DFT results

With DFT-PBEsol, we obtain for substitutional Ni on the Co site in cubic Co₄IrNb (F4̄3m, no. 216) (1 of 16 replaced) a substitution energy of -0.08 eV.
Calculations on monoclinic AuGaLa₆ (C2/m, no. 12) with r2SCAN+SOC yield a density of states within about 0.4 eV of the Fermi level of 0.969 states/eV per atom.
Calculations on a (311) slab of fluorite-type PtSn₂ (film 3.9 angstroms in thickness) with DFT (LDA) (remark: doubtful: it includes the strain energy of another functional's geometry) yield a surface energy of 1.17 J/m².
Calculations on the (10-10) surface of YRhZn (P-62m) (18.3 Å film) with r2SCAN+rVV10 yield a density of states within about 0.2 eV of the Fermi level of 0.468 states/eV per atom.
Calculations on substitutional In on the Al site in tetragonal AlMg₄Pt₅ (P4/mmm, no. 123) (1 of 4 replaced) with DFT-PBEsol yield a density of states within about 0.4 eV of the Fermi level of 0.246 states/eV per atom.
With TASK, we obtain for tetragonal AuMgSr₂ (P4/mmm, no. 123) (remark: doubtful) a mean Fermi velocity of 4.781 10⁵ m/s.
With DFT-r2SCAN, we obtain for triclinic Hf₅Se₈Zr (P1, no. 1) an energy of formation of -1.39 eV per atom.
Calculations on a neutral N monovacancy (next to 2 Ta) in orthorhombic La₂N₃OTa (Immm, no. 71) (vs. pure elements, 35 atoms/cell) with AM05 (remark: doubtful: it includes the strain energy of another functional's geometry) yield a defect formation energy of 2.49 eV.
Calculations on substitutional Si on the Al site in triclinic Al₂Au₈Mg (P1̄, no. 2) (1 of 6 replaced) with DFT-r2SCAN (remark: doubtful) yield a substitution energy of 1.38 eV.
Calculations on a (112̄0) slab of rhombohedral BiCsSTe (R3m, no. 160) (film 13.0 angstroms in thickness) with DFT (LDA) yield an ionization potential of 4.27 eV.
With MACE-MPA-0 (machine-learned potential), we obtain for a (112̄0) slab of trigonal CuIn₂NiPd (P3m1, no. 156) (film 8.6 angstroms in thickness) a surface energy of 0.88 J/m².
Calculations on the (11-20) surface of CsAuF6 (R-3) (4.0 Å film) with DFT-r2SCAN yield an ionization potential of 8.99 eV.
With HISS, we obtain for a (110) slab of tetragonal As₄W₅ (I4/m, no. 87) (film 13.6 angstroms in thickness) a calculated band gap of 0.00 eV.
With DFT (LDA), we obtain for a (112̄0) slab of trigonal Cd₃HgTe₄ (P3m1, no. 156) (film 9.2 angstroms in thickness) an electron affinity of 4.08 eV.
Calculations on a neutral Ti monovacancy in hexagonal Al₃Ir₂NiTi₃ (P6̄2m, no. 189) (simulation box of 27 atoms) with DFT-r2SCAN yield a density of states within about 0.4 eV of the Fermi level of 0.529 states/eV per atom.
With DFT-PBEsol, we obtain for a neutral Al monovacancy in rhombohedral AlO₆Pb₂Ta (R3̄, no. 148) (simulation box of 40 atoms) a calculated widest gap near the Fermi level of 2.623 eV and a calculated gap between filled and empty levels of 0.000 eV.